First-principles data

With r2SCAN, we obtain for Ca3Au9Sn2 [C2/m] a mean atomic volume of 22 Å³ per atom.
Calculations on Ag3GaAl2(010) surface [#59] (17.5 Å thick film) with r2SCAN yield a surface energy γ of 1.0 J m⁻².
With HSE06, we obtain for Mn6Rh5Pd(010) surface [#65] (12.7 Å thick film) an electronic DOS in a window of about ±0.2 eV centered on the Fermi energy of 0.358 states/eV per atom, a spin polarization near the Fermi level of 26.60 % and a maximum local spin moment of 4.424 μB.
Calculations on Li2TlCl3 [#115] with HISS yield a compression modulus of 27 GPa.